First-principles data

single W adatom on the Cu(111) surface whose outermost layer is one-quarter Sn by r2SCAN+rVV10 (remark: this method missed its lab check on metal adatoms; functionals disagree on its spin; the added element's arrangement is assumed; one such structure, met by chance) -> Ead from the free atom, after surface incorporation or rearrangement -5.175 eV
protonolysis reaction IrF6(g) + PH3(g) → Ir(PH2)F5(g) + HF(g) by ωB97M-V//ωB97X-D3(BJ) -> Eckart tunnelling factor for the highest TS, 100 °C, quartet pathway 1, Eckart tunnelling factor for the highest TS, 200 °C, quartet pathway 1, Eckart tunnelling factor for the highest TS, 300 °C, quartet pathway 1, Eckart tunnelling factor for the highest TS, 400 °C, quartet pathway 1
ceria (ceric oxide), Pt interstitial (Pt_i) by r²SCAN -> shortest Pt–O bond length, q = +6 2.11 angstrom, shortest Pt–O bond length, q = +4 2.06 angstrom, shortest Pt–O bond length, q = +2 2.05 angstrom
TiSi2 (Fddd), randomly placed Ir atoms on Ti sites, 11.9 per 100 lattice sites, or 36% of the Ti sites, atoms at rest, averaged over directions by PBEsol + Kubo-Greenwood (remark: a cell changed shape, which a film might not allow) -> residual electrical resistivity 275 micro-ohm cm, ρ_res/c (c = defect concentration) 23 μΩ cm per % of sites
NH2/H-terminated GaN(10-10) (one NH2 per surface Ga, one H per surface N), reaction NH2* + H2O2 → OOH* + NH3 (surface group's replacement), lateral cell size 0.99 nm² by transition-state theory on RPBE//r2SCAN+rVV10 (remark: not checked against measurements) -> common logarithm of the reaction rate in s⁻¹ per open site under 1 Torr of reactant gas at 100 °C -10.9, common logarithm of the reaction rate in s⁻¹ per open site under 1 Torr of reactant gas at 200 °C -8.5, common logarithm of the reaction rate in s⁻¹ per open site under 1 Torr of reactant gas at 300 °C -7.0, common logarithm of the reaction rate in s⁻¹ per open site under 1 Torr of reactant gas at 400 °C -5.8, base-10 log of the elementary-step rate constant, in s⁻¹, from the adsorbed initial state at 100 °C -1.8, base-10 log of the elementary-step rate constant, in s⁻¹, from the adsorbed initial state at 200 °C 1.2
clean cobalt (0001) surface, ordered monolayer of the phosphonic acid C10H6F17O3P (R-PO(OH)2 → RPO3* + H2, R = 1H,1H,2H,2H-perfluorodecyl) by optB88-vdW on rev-vdW-DF2 geometries (remark: not checked against measurements; a small difference, which magnifies errors) -> differential reaction energy per molecule from 2.72 to 3.17 molecules/nm² (negative = favorable) -3.0 eV, differential reaction energy per molecule from 3.17 to 3.81 molecules/nm² (negative = favorable) -3.2 eV
amorphous In-Zn-O with In:Zn = 1:2, O atom (bonded to 2 In and 1 Zn at 1.97 to 2.07 Å), defect-free, melt-quenched sample 3 by r2SCAN with semicore states (remark: such values missed their lab check; a learned potential made the glass) -> C_Q (e²qQ/h) of ¹⁷O 1.84 MHz
Pt (platinum) (Fm-3m), (110)[1-10] shear loading, all other σij = 0 by r²SCAN (remark: a lower, probably false magnetic state was set aside) -> d(Pt–Pt) (most elongated Pt–Pt bond, shear strain γ = 0%) 2.786 angstrom, d(Pt–Pt) (most elongated Pt–Pt bond, shear strain γ = 1.4%) 2.796 angstrom, d(Pt–Pt) (most elongated Pt–Pt bond, shear strain γ = 3.5%) 2.813 angstrom
initially bare ZrN(100), after adsorbing 19.1 F per nm², 0.84 nm² cell by r2SCAN+rVV10 (remark: a rebuilt layer, which a real surface needn't reach; from a provisional projection; the slab may be too thin) -> average Zr-N back-bond ICOHP before surface modification (bonds that stay intact, surface Zr that receives 2 added F) -3.64 eV, mean ICOHP per intact Zr–N back bond in the modified surface, surface Zr carrying 2 added F -3.77 eV
aqueous [La(H3SiO4)(OH)(H2O)6]⁺, square antiprismatic, singlet, ligand bound by 1 O, protonated at O ×3; ligand, in any protonation state: silicate by ωB97M-V/SMD//B3LYP-D4 with no outer waters -> ε_HOMO -10.276 eV, E_LUMO (possibly a diffuse state) 0.313 eV, solvation free energy (continuum model) -525.0 kJ mol⁻¹, dipole moment relative to the centre of mass 25.61 D
NH3 adsorbed on the mixed aluminum/cobalt-terminated (110) face of CoAl already covered with 3.3 iodine atoms per square nanometer, lateral cell area: 0.91 nm² by rev-vdW-DF2 -> smallest bond length between N of the adsorbate and Co of the surface 2.05 angstrom, maximum N-H bond length within the adsorbate 1.03 angstrom
silanol-terminated SiO2(101) in the α-cristobalite structure, αOH = 4.9 OH/nm² (single silanols only), reaction O-As(OEt)2* + Sb(SiMe3)3 → O-As(OEt)(Sb(SiMe3)2)* + SiMe3(OEt) (ligand swap with a co-reactant; following O-H* + As(OEt)3 → O-As(OEt)2* + EtOH; the grafted As is bonded to one O of the surface), lateral cell area of 1.63 nm² by rev-vdW-DF2//r2SCAN+rVV10 (remark: not checked against measurements) -> activation energy from the adsorbed state 1.66 eV, ΔETS with reactants at infinite separation as reference 0.86 eV, reverse barrier from the adsorbed products 2.00 eV, effective energy barrier including the desorption step (largest climb from any state to any later state) 1.66 eV
β-gallium sesquioxide (C2/m), Co-on-Ga substitution (Co_Ga), charge state 0, at the Ga site coordinated by 6 O at 1.94–2.07 Å by r²SCAN (remark: the ground state's spin is unsure) -> O Bader charge (mean of 4 atoms, 1.9 Å from defect centre) -1.20 e, O Bader charge (mean of 2 atoms, 2.0 Å from defect centre) -1.22 e, Ga Bader charge (mean of 4 atoms, 3.0 Å from defect centre) 1.99 e, Ga Bader charge (mean of 5 atoms, 3.3 Å from defect centre) 1.90 e, Ga Bader charge (mean of 2 atoms, 3.4 Å from defect centre) 1.91 e, atoms-in-molecules (AIM) charge of one oxygen atom 3.5 Å from the defect's center -1.29 e
SiO2 on the polar planes of GaN, Ga atom (bonded to 1 F at 1.78 Å and 3 N at 1.93 to 1.95 Å; bonded to the added F; 0.8 Å into the GaN from the interface at the Ga face (0001) of GaN) at a Ga dangling bond (backed by three N) with added F (charge 0; at the interface at the Ga face (0001) of GaN) in a stack by r2SCAN ΔSCF on HSE06 geometries (remark: atoms' shifts narrowly missed their lab check; one small model of the interface) -> Ga 2p XPS peak shift towards higher binding energy from the mean peak position inside defect-free GaN -0.01 eV
aqueous cleavage of the Si-O bond of Si(OH)3-OSi(CH3)3 (a cluster model of a silylated oxide or low-k film) by F⁻, 3 added explicit waters, c(etchant) = 1 mol/L, along the associative path by ωB97M-V/C-PCM//B3LYP-D4 (remark: this method missed its lab check) -> free energy of activation ΔG_act (25 °C, max. rise from reactants or any prior minimum) 70.9 kJ mol⁻¹, base-10 logarithm of the per-bond Eyring rate in s⁻¹ at 25 °C and an etchant concentration of 1 mol L⁻¹ 0.4
Si3Ge (P-4m2) with a substitutional Zn concentration of 7.5×10²⁰/cm³ (6.25% of Ge lattice sites), ordered alloy, periodic dopants in charge state q = 0, undoped lattice parameters from r2SCAN, w/o SOC by LAK on r2SCAN geometries (remark: not checked against measurements) -> EV − EF (undoped host with the same number of holes in jellium) 0.419 eV
amorphous In-Zn-O with In:Zn = 1:1, O atom (bonded to 1 In and 3 Zn; 3.43 Å from the defect) (the higher in shift of 2 such) at an O vacancy holding one H (charge -1; as H on metal; the missing O was bonded to 1 In and 2 Zn; nearest metals Zn at 1.7 Å, In at 1.9 Å, Zn at 2.0 Å, Zn at 3.1 Å and Zn at 3.4 Å) by r²SCAN (remark: not checked against measurements; a learned potential made the glass; it may ionize in a larger cell; metals trap two of the electrons, and in HSE06 such forms are almost never as stable as charge +1; without the cell's charged background, about 0.2 eV higher per unit of positive charge; with the core hole its sign may differ) -> initial-state O 1s core-level binding energy shift relative to the O average in the defect-free film -0.16 eV, initial-state ΔBE(O 1s) vs. the same atom without the defect -0.17 eV
Si-O bond cleavage of cluster Si(CH2CH2CF3)(OH)2-OSiH3 (modelling a low-k film or a silane monolayer) by aqueous HF with H3O⁺, 3 additional explicit water molecules, 1 M preassociated etchant, associative pathway by LC-ωPBE-D3(BJ)/SMD//B3LYP-D4 (remark: this method missed its lab check; the change with temperature is unreliable) -> log₁₀(k_TST/s⁻¹) per bond (80 °C, [preassociated etchant] = 1 M) -0.3
Ti (titanium) (P6_3/mmc), substrate-free layer, 1.78 nm thick, parallel to the (10-10) plane, 14 atomic planes, both surfaces ending in Ti 0.85 Å above the adjacent plane as cut by PBEsol on rescaled r2SCAN geometries (remark: this method missed its lab check on elements' work functions) -> electron work function 3.96 eV
N vacancy with added OH near the interface of Si3N4 on the polar faces of GaN, 1.4 Å from the Si3N4/Ga-face GaN(0001) interface (interface 1), on the GaN side by r²SCAN (remark: one site in one model; the passivant doesn't stay bonded at the defect; includes a wider rearrangement of the stack; the same calculation in HSE06 missed its lab check) -> Fermi level position above the GaN VBM where the stable charge state changes between +2 and 0 1.25 eV
baddeleyite-type hafnium(IV) oxide, N-on-O substitution neighboring a Sr-on-Hf substitution (N_O–Sr_Hf), charge +2, spin 1/2, on the O site with 3 Hf at a mean 2.08 Å, about C1 symmetry, nucleus: Sr with 7 O at 2.27 to 3.03 Å and 1 N at 2.99 Å, part of the defect, 2.99 Å from the atom with the most spin by PBEsol on HSE06 geometries (remark: the isotropic part lacks core polarization) -> ⁸⁷Sr Fermi contact constant a 0.34 MHz, dipolar hyperfine coupling constant T of ⁸⁷Sr (A∥ = a_iso + 2T) -0.13 MHz
cubic yttrium sesquioxide (Ia-3), Si-on-Y substitution neighboring a Zr-on-Y substitution (Si_Y–Zr_Y), C1-symmetric defect with net charge 0 by r²SCAN -> ⟨d(Si–O)⟩ over 3 O neighbors of the defect Si 1.702 angstrom, total spin moment m_spin 0 μB
single Mg adatom on a free-standing pristine GaS monolayer by HSE06+rVV10 on r2SCAN+rVV10 geometries (remark: the same calculation in r2SCAN+rVV10 missed its lab check; the highest hop lies on one face, not in the crossing) -> energy at the penetration transition state, referenced to the free atom 1.28 eV
organosilicate glass (SiCOH) with one methyl group to each Si (modelled as Si22C22O33H66), reaction Si-O + CH3OH → Si-OCH3 + H-O of one molecule with one Si-O bond, at one 1.62 Å bond picked as typical, with the attacked Si bonded to 3 O and 1 C, and the leaving O to 2 Si at an angle of 132° to the bond, before the molecule comes by r2SCAN+rVV10 (remark: the glass is a bond-switching model) -> net Bader charge of the silicon atom under attack 3.15 e, leaving O Bader charge -1.64 e
amorphous In-Zn-O with In:Zn = 2:1, Zn atom (bonded to 4 O; 3.67 Å from the defect) at an O vacancy holding one H (charge +1; as H on metal; the missing O was bonded to 1 In and 2 Zn; nearest metals Zn at 1.9 Å, In at 1.9 Å, Zn at 2.4 Å, In at 3.4 Å and In at 3.5 Å) by r²SCAN (remark: not checked against measurements; a learned potential made the glass; without the cell's charged background, about 0.2 eV higher per unit of positive charge; with the core hole its sign may differ) -> initial-state Zn 1s core-level binding energy shift relative to the Zn average in the defect-free film -0.45 eV, initial-state ΔBE(Zn 1s) vs. the same atom without the defect -0.15 eV
L12 NbRu3 by PBEsol + Boltzmann transport (remark: the same calculation in r2SCAN missed its lab check) -> intrinsic (phonon-limited) resistivity ρ at 295 K 11.9 micro-ohm cm, intrinsic (phonon-limited) resistivity ρ at 373 K 15.4 micro-ohm cm
C-doped rutile TiO2 (1 C replacing Ti in 16 formula units), stress-free, space group Cm, the ideal rutile cell's axes a ≤ b by PBEsol (remark: the same calculation in r2SCAN+rVV10 missed its lab check; the cell is polar, so this may be a frozen ferroelectric's response; undoped rutile TiO2 comes out much too soft) -> soft-mode frequency along the a axis 60 cm-1, soft TO mode frequency for E ∥ b 60 cm-1, soft-mode frequency (E ∥ c) 33 cm-1, soft-mode fraction of the ionic dielectric constant along a 0.64, Δε_soft/ε_ion along b 0.12, soft-mode fraction of the ionic dielectric constant along c 0.85
amorphous In-Ga-O with In:Ga = 2:1, In atom (bonded to 6 O; 3.22 Å from the defect) at an O vacancy holding two H (charge +2; as one H on metal and a hydroxyl; the missing O was bonded to 2 In and 2 Ga; nearest metals Ga at 1.9 Å, In at 2.2 Å, In at 2.3 Å, Ga at 3.3 Å and Ga at 3.5 Å) by LAK on r2SCAN geometries (remark: such values missed their lab check, which had only other elements; a learned potential made the glass) -> ¹¹⁵In quadrupolar coupling constant C_Q 316 MHz
boron interfacial diffusion at the coincidence-lattice interface of Ru(0001) against N-terminated TiN(111), coincidence-site match of 16:13 surface cells, θ = 13.9°, TiN strain 0.3%, 0.3% by r²SCAN (remark: this method missed its lab check; an idealized interface) -> substitutional B energy relative to the most stable B site there 0.22 eV, excess energy of B on an interstitial site over the most favorable B configuration there 0.00 eV
ordered Hf0.5Zr0.5O2 (P2_1), Au interstitial (Au_i), ordered alloy by HSE06 (remark: a lower state may be missing; the carriers may be the host's own; a further charge may be stable; this method missed its lab check) -> lowest stable charge state q -1 e
SiO2 on 4H-SiC(11-20), Si atom (bonded to 3 O at 1.58 to 1.68 Å and 1 Si at 2.33 Å; 1.4 Å from the defect's centre; 1.6 Å into the amorphous SiO2 from the interface) at an O vacancy (charge 0; 2.0 Å into the amorphous SiO2 from the interface) in a stack by r2SCAN ΔSCF on HSE06 geometries (remark: atoms' shifts narrowly missed their lab check; one small model of the interface; the frozen core made Si's shifts 12% too large in test molecules) -> ΔBE (Si 2p, same atom, with defect minus without) -0.87 eV
bixbyite In2O3 (Ia-3), Li on In's site, C2-symmetric In site, charge +1, 1 unpaired electron, no free-carrier scattering, 1e20 defects/cm³ by r2SCAN + T-matrix and Boltzmann transport (remark: this method missed its lab check on dopants that give free carriers; leaves out scattering by the defect's spin or reorientation; rough, as an atom is too loosely held to be harmonic) -> mean phonon-defect scattering rate at 0.5 THz (mass perturbation only) 0.013 ns⁻¹, mean phonon-defect scattering rate at 1 THz (mass perturbation only) 0.20 ns⁻¹, mean phonon-defect scattering rate at 1.5 THz (mass perturbation only) 0.91 ns⁻¹, mean phonon-defect scattering rate at 2 THz (mass perturbation only) 2.6 ns⁻¹, mean phonon-defect scattering rate at 3 THz (mass perturbation only) 11 ns⁻¹, mean phonon-defect scattering rate at 4 THz (mass perturbation only) 36 ns⁻¹